Simulation summary

According to DFT-LDA, In$_{2}$GaSbAs$_{4}$ in No. 121 (remark: doubtful: it includes the strain energy of another functional's geometry) has an enthalpy of formation of -0.02 eV/atom.